First-principles data

| Crystal | Space group | Case | Method | Remark | Surface energy [J/m2] |
|---|---|---|---|---|---|
| cubic Ti<sub>2</sub>RuPd(111) surface | Fm-3m | - | r²SCAN+rVV10 | - | 2.32 |
| tetragonal Dy<sub>2</sub>GeMoO<sub>8</sub>(101) surface | I-4m2 | - | r2SCAN | - | 1.02 |
| cubic LaIr(311) surface | Fm-3m | - | PBE | - | 0.41 |
| orthorhombic ScNiSi<sub>3</sub>(151) surface | Cmmm | no spin | r2SCAN | - | 1.69 |
| rhombohedral ZnAl<sub>2</sub>Ir<sub>2</sub>O<sub>7</sub>(11-23) surface | R3m | - | r2SCAN | may be polar | 2.01 |
| monoclinic LaBSe<sub>3</sub>(011) surface | P2<sub>1</sub>/c | - | r²SCAN+rVV10 | - | 0.49 |
| hexagonal CeAuSb(10-12) surface | P6<sub>3</sub>/mmc | - | r²SCAN+rVV10 | - | 0.76 |
| cubic dirhodium phosphide(110) surface | Fm-3m | - | PBE | - | 1.66 |
| tetragonal K<sub>2</sub>Yb<sub>5</sub>Si<sub>12</sub>(001) surface | P-4m2 | - | r²SCAN+rVV10 | - | 0.16 |
| PdTlPb | Fmmm | (010) surface, another cut | r2SCAN | - | 0.51 |
| BaPt2 | Fd-3m | (111) surface | r2SCAN | - | 0.90 |
| Pt2Zn | I4/mmm | (101) surface | PBE | - | 1.52 |
| δ-YH2 | Fm-3m | (331) surface | r²SCAN+rVV10 | - | 1.28 |
| rhombohedral Ba<sub>2</sub>Pd<sub>3</sub>Tl(11-20) surface | R-3m | - | r2SCAN | - | 0.40 |
| Ac2PdAs2 | R3m | (01-15) surface | r2SCAN | - | 0.77 |
| MgH2F4 | R-3 | (10-11) surface | r²SCAN+rVV10 | - | 0.51 |
| orthorhombic ZrNiH(150) surface | Cmcm | no spin | r²SCAN+rVV10 | - | 1.90 |
| tetragonal K<sub>2</sub>Au(101) surface | I4/mcm | - | PBE | perhaps lowered by a distortion | 0.14 |
| trigonal silver aluminum selenide(11-20) surface | P3m1 | - | r²SCAN+rVV10 | - | 0.46 |
| lambda-lanthanum borate(210) surface | - | - | r²SCAN+rVV10 | - | 1.02 |
| CaY2Cu3Si3 | Amm2 | (106) surface | r2SCAN | - | 1.18 |
| B19 MoIr(011) surface | - | - | PBE | - | 2.75 |
| rhombohedral SrIrBe<sub>2</sub>(0001) surface | R-3m | - | r2SCAN | - | 0.90 |
| rhombohedral TlScTe<sub>2</sub>(10-14) surface | R-3m | - | r²SCAN+rVV10 | - | 0.40 |
| cubic LiGaGe(110) surface | F-43m | - | r²SCAN+rVV10 | - | 0.88 |
| SrHfS3 | Pm-3m | (211) surface | r2SCAN | perhaps lowered by a distortion | 0.45 |
| trigonal HgAs<sub>2</sub>O<sub>6</sub>(11-20) surface | P-31m | - | r²SCAN+rVV10 | - | 0.93 |
| tetragonal CsMgPt<sub>5</sub>Bi<sub>2</sub>(001) surface | P4/mmm | another cut | r²SCAN+rVV10 | - | 0.48 |
| orthorhombic Au<sub>2</sub>Pb(001) surface | - | - | r2SCAN | - | 0.53 |
| rock salt lanthanum monoxide(111) surface | Fm-3m | - | PBE | - | 1.00 |
| tetragonal LaRuSi<sub>3</sub>(101) surface | I4mm | - | r2SCAN | - | 1.51 |
| cubic Ba<sub>2</sub>Pt(211) surface | Fm-3m | - | r²SCAN+rVV10 | - | 0.61 |